zinc-blende AlAs in F-43m, +1% biaxial strain in the (001) plane, other dimensions held
functional: GLLB-SC
calculated band gap Eg: 2.55 eV
experiment: unstrained AlAs (F-43m): band gap 2.16 eV (298 K)

HgZnSe2 in P3m1
functional: MACE-MPA-0 (machine-learned potential)
E_f: -0.44 eV atom⁻¹

GeSnS4, sheet
functional: HSE
electron affinity (EA): 5.21 eV

Cd7S5Se2 in I-4m2, +1.12% shear strain between [001] and [110]
functional: DFT-LDA
hole conductivity effective mass (directional harmonic mean): 0.200 m₀

Zn4SSe2Te in Amm2
functional: DFT-LDA
shear sound speed (polycrystalline): 2.363 km s⁻¹
ΘD (elastic): 279.7 K

tetragonal hafnia
functional: r²SCAN
remark: doubtful
mean NN distance: 2.059 Å

Li2InSn in Fm-3m, at 6 GPa
functional: r²SCAN
remark: doubtful
mean magnitude of the group velocity on the Fermi surface: 12.67 10⁵ m/s

YInGa2N4 in P2/m
functional: PET-MAD-S 1.6 (machine-learned potential)
compression modulus: 195 GPa